{"formula": "c-elemental silicon", "case": "Bi_{Si}–Clᵢ, ground-state configuration in each charge state", "xc": "DFT-HSE06", "remark": "it may have changed its form", "ΔEf at +2% biaxial strain in the (001) plane, lowest-energy defect orientation, q = 0 [meV]": -553, "change in defect formation energy at +1% strain under uniaxial stress along [110] for charge state 0, most favorable orientation [meV]": -188}